Calculated properties

| Compound | Space group | Case | Functional | Remark | Result |
|---|---|---|---|---|---|
| amorphous Ga2O3 (a-Ga2O3) | - | O atom (neighbours Ga at 1.84 Å (which has 4 O), Ga at 1.84 Å (4 O), Ga at 1.90 Å (4 O)), sample from quench run 6, no defects, structurally rearranged to lower energy, line broadening of 1 eV, absolute energy scale set by the measured peak of ZnO | r²SCAN with half a core hole | such values missed their lab check; a learned potential made the glass | O K-edge absorption onset at a cross section of 0.25 Mb 533.53 eV; absorption-weighted mean photon energy ⟨E⟩ at the O K edge from 528 to 548 eV 539.51 eV; O K-edge absorption peak energy (single peak) 537.4 eV |
| monoclinic ZrO2 | P21/c | Al on Zr's site next to Y on Zr's site, charge -2 | r²SCAN | - | Bader atomic charge at a single O site (distance to defect centre: 4.2 Å) -1.37 e |
| TaCl5 on Al-terminated Al3Ta(110) with 17.9 Ta atoms per nm² preadsorbed | - | slab cell with a surface area of 1.4 nm² | RPBE//rev-vdW-DF2 | the same calculation in rev-vdW-DF2 missed its lab check on clean surfaces; an adsorbed state may be short-lived; it may split as it lands | E_ads (negative if bound) -4.89 eV; adsorption energy penalty vs. the clean surface (positive = weaker binding) -3.96 eV |
| zinc-blende BP | F-43m | Mn on B's site | DD-RSH-CAM | this method missed its lab check on levels | 0–0 transition energy for hole capture starting from charge state -1 1.53 eV; relaxation energy for hole capture in charge state -1 0.11 eV; ⟨ħω⟩ (h⁺ capture, initial q = -1) 85 meV; Huang–Rhys factor S (lower bound, hole capture, q = -1) 1.2; classical nonradiative hole-trapping barrier (defect charge -1 before capture) 4.80 eV; peak photon energy emitted if hole capture by the -1 charge state is radiative 1.42 eV |
| wurtzite AlN co-doped with Li (4.17% of cation sites) and Si (8.33% of cation sites) | - | cell and ions relaxed to zero stress, single Al42Si4Li2N48 SQS cell | HSE06 on r²SCAN+rVV10 geometries | this method missed its lab check | calculated band gap (counting any defect levels) 4.67 eV |
| Rh | Fm-3m, cubic | [221] tensile deformation with full transverse and shear relaxation | r²SCAN | past the first instability in r2SCAN | transverse strain perpendicular to the loading direction and to [1-10] at 8.8% tensile strain -3.1 %; transverse strain perpendicular to the loading direction and to [1-10] at 10% tensile strain -3.7 %; transverse strain perpendicular to the loading direction and to [1-10] at 11.2% tensile strain -4.4 %; transverse strain perpendicular to the loading direction and to [1-10] at 12.5% tensile strain -5.3 % |
| AlN (P63mc) with S on 2.78% of the N sites (1.3×10²¹ cm⁻³) | - | periodic array of neutral dopants, at the undoped r2SCAN lattice, site symmetry m, no spin-orbit coupling | r²SCAN | not checked against measurements; the conduction band edge is ill-defined | dopant-induced energy shift of the lowest level arising from conduction-band-edge splitting in the majority-spin channel -1.124 eV; spectral weight of the lowest CBM-derived majority-spin level 18 %; change in energy on doping of the second-lowest component of the split majority-spin conduction band edge 0.110 eV; percentage spectral weight of the second-lowest split CBM level, majority-spin channel 73 % |
| TiSi | Pnma | Mn migration by the interstitial mechanism, axes b < c < a | RPBE on r²SCAN geometries | not checked against measurements | migration energy along [010] 1.30 eV; Em (3D) 1.92 eV; solution energy at the highest saddle point, relative to bulk Mn 3.99 eV |
| substrate-free ZrO2 film with a thickness of 6 cation layers, cut parallel to the (111) plane of the polar Pca21 crystal | - | polar axis c, with 1 × (OH⁻ added on the positive face and H⁺ added on the negative face), doped with 1 Al for Zr and 1 interstitial H per 46 Å² cell, dopants in the outermost cation layer at the polarization's positive face | r²SCAN+rVV10 | this method missed its lab check | dopant site energy relative to the mid-film position (negative = more stable) -1.231 eV per Al |
| NH3(ads) → NH2(ads) + H(ads) on Ir(111) at a CH2CHCH2 precoverage of 2.9 nm⁻² | - | slab cell with a surface area of 1.03 nm² | r²SCAN+rVV10//rev-vdW-DF2 | the same calculation in rev-vdW-DF2 missed its lab check on clean surfaces' barriers | activation energy (Ea) relative to the adsorbed reactant state 1.17 eV; Ea of the reverse step, with the products adsorbed apart as the reference 1.26 eV; transition-state energy relative to the gas-phase reactant 0.24 eV; TS energy shift, covered minus clean surface, gas-referenced 0.31 eV |
| HI adsorbate on Ru(0001) predosed with 2.9 tmm per square nanometre | - | 1.02 nm² cell, tmm: trimethylenemethane | rev-vdW-DF2 | - | adsorbate net charge from Bader charge analysis 0.00 e; adsorbate-induced work function change 0.16 eV; highest harmonic wavenumber of the adsorbate 2174 cm-1 |
| amorphous In-Ga-Zn oxide (In:Ga:Zn = 10:1:1) | - | O atom (bonded to 3 In; 1.79 Å from the defect) at interstitial H (charge +1; as a hydroxyl; nearest metals In at 2.4 Å, In at 2.6 Å, In at 2.7 Å, In at 2.8 Å and In at 3.1 Å) | r²SCAN | such values missed their lab check; a learned potential made the glass | ¹⁷O quadrupole coupling C_Q (eQV_zz/h) 3.82 MHz; EFG asymmetry parameter η 0.61 |
| a Ga vacancy near the interface of HfO2 on GaAs(110) | - | 1.1 Å into the GaAs from interface 2, the lower (110) face of GaAs against HfO2, at a site bonded to 3 As + 1 O | HSE06 | one site in one model; the defect moves or rebonds away from this site; this method missed its lab check | isotropic 75As hyperfine parameter at the most spin-polarized atom in charge state 0 228.0 MHz |
| GaAs | - | vacancy–Si complex (V_Ga–Si_Ga), charge -1, spin 1/2, about C1 symmetry, nucleus: As with 4 Ga at 2.46 to 2.50 Å, 4.08 Å from the atom with the most spin | r²SCAN on HSE06 geometries | the isotropic part lacks core polarization; in a test radical the isotropic part was over 25% off the all-electron value | Fermi contact hyperfine constant of ⁷⁵As 27.7 MHz; axial hyperfine interaction parameter b for ⁷⁵As (where A∥ = a + 2b) 18.1 MHz |
| Ta4N3 | I4/mmm | Re on Ta's site, vacancy-ordered rock-salt structure, the lowest of the inequivalent sites | r²SCAN | not checked against measurements; the ideal crystal is unstable in this method | solution energy of Re relative to bulk Re and bulk Ta 2.33 eV |
| 3C-SiC | F-43m, cubic | vacancy–N complex (V_Si–N_C), 3C polytype, charge -1, spin 1, about C3v symmetry, nucleus: C with 4 Si at 1.88 to 1.91 Å, 2.97 Å from the atom with the most spin, mean of 6 alike | HSE06 | - | A(¹³C) principal value (smallest in magnitude) 5.06 MHz; A(¹³C) principal value (second largest in magnitude) 5.10 MHz; ¹³C hyperfine principal value Azz (largest in magnitude) 10.1 MHz; core polarisation term of the ¹³C isotropic HFCC -1.63 MHz |
| amorphous gallium zinc oxide with an atomic Ga:Zn ratio of 1:5 | - | O atom (bonded to 1 Ga and 3 Zn; 3.04 Å from the defect) at an O vacancy (charge +2; the missing O was bonded to 4 Zn; nearest metals Zn at 1.9 Å, Zn at 2.0 Å, Zn at 2.3 Å, Zn at 2.4 Å and Ga at 2.9 Å) | HSE06 on r²SCAN geometries | such values missed their lab check; a learned potential made the glass | ¹⁷O quadrupole coupling C_Q (eQV_zz/h) 3.54 MHz |
| α-cristobalite SiO2(101) with 4.9 single silanols per nm² | - | reaction Zn-O-H* + SiH(NMe2)3 → Zn-O-SiH(NMe2)2* + HNMe2 (next cycle's ligand exchange; following O-H* + ZnMe2 → O-ZnMe* + CH4 and then O-ZnMe* + H2O → O-Zn(OH)* + CH4; the grafted Zn is bonded to one O and one OH of the surface), 1.63 nm² cell | HSE06-D3(BJ)//r²SCAN+rVV10 | r2SCAN+rVV10 missed its lab check on barriers; a higher saddle may lie on the way; the barrier may be largely the molecule's release from another site; the reference surface relaxed to a lower form | ΔE‡ relative to separated reactants -0.60 eV |
| gaseous BMe2(NiPr2) | - | name: (diisopropylamino)dimethylborane | ωB97X-D3(BJ) | - | distance from central B to ligand C 1.599 angstrom; boron–nitrogen distance 1.410 angstrom; ∠C–B–C 115 °; minimum C-B-N angle 120 °; maximum C-B-N angle 125 ° |
| vacant O site near the interface of orthorhombic-phase Hf0.5Zr0.5O2(100) on amorphous SiO2 | - | in o-Hf0.5Zr0.5O2, 0.3 Å away from interface 2 | TASK | one site in one model; a metastable level in HSE06; the defect moves or rebonds away from this site; the same calculation in HSE06 missed its lab check | trap level Et(+2/+1) referenced to EV of orthorhombic Hf0.5Zr0.5O2 4.17 eV; trap level Et(+1/0) referenced to EV of orthorhombic Hf0.5Zr0.5O2 2.70 eV |
| amorphous gallium zinc oxide with an atomic Ga:Zn ratio of 5:1 | - | Ga atom (bonded to 4 O; 2.34 Å from the defect) at interstitial H (charge +1; as a hydroxyl; nearest metals Ga at 2.3 Å, Ga at 2.4 Å, Ga at 2.6 Å, Zn at 2.6 Å and Ga at 3.1 Å) | r²SCAN | not checked against measurements; a learned potential made the glass; without the cell's charged background, about 0.2 eV higher per unit of positive charge; with the core hole its sign may differ | initial-state Ga 1s binding energy relative to the average for gallium in the defect-free film 0.31 eV; Ga 1s binding energy shift without final-state effects, relative to the same atom in the absence of the defect 0.27 eV |
| clean rutile GeO2 (110) surface | - | ordered monolayer of the thiol C10H5F17S (R-SH → RS* + H*, R = 1H,1H,2H,2H-perfluorodecyl, H* on a surface anion), 1-molecule cell, 2.8 molecules/nm² | rev-vdW-DF2 | this kind of calculation missed its lab check; sensitive to the slab's thickness | monolayer height, measured from the uncoated surface's highest atom to the molecules' highest atom with H omitted 11.6 angstrom |
| the aqueous cleavage of the Ge-O bond of Ge(SiH3)3-OH (a cluster model of SiGe) by HF2⁻ | - | 3 further explicit waters, etchant at 1 mol/L, associative path | B3LYP-D4/C-PCM | this method missed its lab check | free energy difference at 25 °C between the two points that fix the ωB97M-V barrier (upper minus lower) 48.1 kJ/mol |
| unsaturated As bond with As, Ga and In back-bonds, one each, near the interface of Al2O3 on As-terminated In0.5Ga0.5As(001) | - | 1.4 Å into the In0.5Ga0.5As from interface 2, the lower As-terminated (001) face of In0.5Ga0.5As against Al2O3, total charge 0, reaction: As-H + H′2 → As-H′ + HH′ | HSE06 | one path at one site in one model; an end point may not be fully relaxed; more than one step, with one saddle converged; not checked against measurements | E(TS) w.r.t. isolated passivated site (q = 0) + gas-phase H2 1.09 eV |
| InN (P63mc) with O on 6.25% of the N sites (2.0×10²¹ cm⁻³) | - | periodic array of neutral dopants, at the undoped r2SCAN lattice, no spin-orbit coupling | HSE06 on r²SCAN geometries | not checked against measurements | rigid-band EF − E_CBM of the pure host at equal electron concentration 2.099 eV; DOS at the Fermi level in the rigid-band approximation (undoped host, same electron density) 2.7e+21 per eV per cm³ |
| LaF3(0001) surface | - | reaction La(NH2)3* → La vacancy + La(NH2)3(g) at a top La atom (originally bonded to 9 F), 1.33 nm² slab cell | ωB97M-V//r²SCAN+rVV10 | not checked against measurements; a state may be metastable | E_des of the etch product 6.22 eV |
| non-crystalline HfAl2O5 | - | one N2 molecule, at one cell's bottleneck, in a ring of 3 Al, 1 Hf and 4 O atoms, centred 1.99 Å from the nearest atom of the undisturbed glass, closest contact N to O 2.11 Å | r²SCAN+rVV10 | not checked against measurements; a learned potential made the glass; bonds of the glass change; for the intact gas, which may also react with the glass; the gas is partly an ion, which semilocal DFT favours; a lower path may be missing | ETS − E_gas for permeation (TS: highest point of the easiest path through the glass, gas: free-gas reference state) 4.63 eV; migration barrier from the lowest-energy site to the highest saddle point on the most favorable path through the glass 3.89 eV; ΔZPE (permeation barrier) 0.08 eV |
| gaseous GeF4(NCMe) | - | name: (acetonitrile)tetrafluorogermanium | binary-encounter-Bethe (BEB) theory on G0W0 levels//ωB97X-D3(BJ) | this method missed its lab check | maximum total electron ionization cross section σ_max 13.1 Å² |
| hydroxylated anatase TiO2(001), with 4.7 terminal OH per nm² | - | C atom (in C6H19N2Si, which has no bond to the surface; bonded to 3 H and N; C-N 1.46 Å) of reacted SiMe2(NMe2)2 (turned into C6H19N2Si (with H from the slab, with no bond to the surface)), coverage 0.78 per nm² | r²SCAN ΔSCF on r²SCAN+rVV10 geometries | not checked against measurements; the real surface's full reconstruction is left out; other products may be lower | ΔEb(C 1s) vs. C bound to 3 H and one N in gaseous (CH3)2Si[N(CH3)2]2 0.09 eV |
| α-Al2O3(0001) (hydroxylated, bridging OH: 15.3 nm⁻²) | - | band of the O-H stretch of OH bonded to two Al (the lower in wavenumber of 2 such; 2 modes per cell) at the reacting site before the step O-H* + HfBr4 → O-HfBr3* + HBr, 1.4 nm² per periodic cell | PBEsol | such values missed their lab check in r2SCAN+rVV10 | intensity-weighted ⟨ν̃_harm⟩ 3674 cm-1 |
| cleavage of the Ga–O bond by H3PO4 in water for the Ga(OH)2(H2O)-OGa(OH)2(H2O) cluster model of Ga2O3 | - | 3 additional explicit water molecules, 1 M etchant, pathway in which the metal first binds the incoming group | ωB97M-V/SMD//B3LYP-D4 | this method missed its lab check; the metal has fewer neighbors than in many solids, so may react far more easily than its film; the metal may hold too few waters; ωB97M-V's barriers on metals are below measured ones; forms with a further bridge, which can be much lower, were left out | in vacuo electronic energy contribution to the free energy of activation at 25 °C 25.1 kJ/mol; continuum solvation correction ΔΔG_solv to the free-energy barrier at 25 °C 9.5 kJ/mol; entropy term (-TΔS) of the free energy barrier at 25 °C 0.8 kJ/mol |
| H* on Si-terminated CoSi2(111) pre-covered with 10.8 H nm⁻² | - | slab cell with a surface area of 1.12 nm² | RPBE//rev-vdW-DF2 | the same calculation in rev-vdW-DF2 missed its lab check on clean surfaces | E_f [reference species: H2(g)] -0.18 eV; adsorption energy penalty vs. the clean surface (positive = weaker binding) 0.09 eV |